Simulation summary

Q: What does HSE06 give for orthorhombic UPdSe₃ [Pnma, #62]?
A: The calculated E_g^dir is 0.93 eV.